Simulation summary

formula & space group & method & remark & E_form [eV atom⁻¹] & lab value \\
\hline
CdSnSiGeO7 & P1 & PBE+D3 & doubtful: it includes the strain energy of another functional's geometry & -1.87 & - \\
TaNbW2 & P2/m & DFT (PBEsol) & - & -0.06 & - \\
MnFePtNi9 & Amm2 & SCAN & doubtful: it includes the strain energy of another functional's geometry & -0.15 & - \\
niobium disulfide (NbS₂) & P4₂/mnm, tetragonal & DFT (PBEsol) & - & -0.97 & NbS2 (phase not stated): formation enthalpy -356 kJ/mol (298.15 K) \\
CuSn₄ & Ccce, orthorhombic & DFT (r2SCAN) & - & 0.13 & - \\
ordered InTe₀.₅Se₀.₅ & Cm, monoclinic & PBE+D3(BJ) & - & -0.37 & - \\
Sn4S7Se & Cm & PBE+D3 & doubtful: it includes the strain energy of another functional's geometry & -0.40 & - \\
Si₃Ge₂Sn & P3m1, trigonal & DFT-LDA & doubtful: it includes the strain energy of another functional's geometry & 0.12 & - \\